Computed values

- interstitial C at the interfaces of SiO2 with both polar surfaces of 4H-SiC, 2.2 Å into the amorphous SiO2 from interface 2, the C face, (000-1), of 4H-SiC against SiO2, bonded to 2 O + 1 Si at charge +2, bonded to 1 O + 2 Si at charge -2: HSE06 (remark: one site in one model; shallow levels aren't counted; includes a wider rearrangement of the stack) thermodynamically stable charge state with E_F at the 4H-SiC valence band maximum 2 e, lowest-formation-energy charge state at the 4H-SiC conduction band minimum -1 e